| Crystal | Theory | Interfacial energy γ [J m⁻²] |
|---|---|---|
| W on SiGe(001) | r2SCAN meta-GGA | 1.76 |
| HfRh3 on AlSb(001) | r2SCAN meta-GGA | -0.04 |
| Sb on Si(001) | r2SCAN meta-GGA | 0.51 |
| GaN(10-10)/Mo3Si interface | r2SCAN meta-GGA | 1.99 |
| SiGe(001)/CaSi interface | r2SCAN meta-GGA | 0.46 |
| AlGaN2(000-1)/YIr interface | r2SCAN meta-GGA | 1.23 |
| SiGe(110)/LaPt2 interface | r2SCAN meta-GGA | 0.06 |
| InP3 on AlGaN2(0001) | r2SCAN meta-GGA | 1.47 |
| ZnO(0001)/In interface | r2SCAN meta-GGA | 0.36 |
| H-terminated diamond(111)/NbB interface | r2SCAN meta-GGA | 2.18 |
| Si(001)/NiSi interface, with Zr segregated at the interface | r2SCAN meta-GGA | 1.06 |
| O-terminated diamond(110)/YPt2 interface | r2SCAN meta-GGA | 0.04 |
| ZnO(000-1)/Ta5Si3 interface | r2SCAN meta-GGA | -0.62 |
| La5Si3 on Si(111), with segregated H | r2SCAN meta-GGA | -0.16 |
| 6H-SiC(0001)/YGe interface | r2SCAN meta-GGA | 1.69 |
| β-Ga2O3(-201)/Gd5Si3 interface | r2SCAN meta-GGA | -5.68 |